Calculated properties

compound; symmetry; case; theory; Cu solution enthalpy [eV]; dissolution energy of copper at saturation [eV]; volume change per Cu solute atom [Å^3]; heat of solution at saturation minus that from the element [eV]
SrZr2CN2; P-3m1; dilute Cu solute; r2SCAN; 2.05; 2.20; 11.6; 0.15